monoclinic Fe2TiO5 (Cc, #9) / r²SCAN+U / net moment 0.00 μB/atom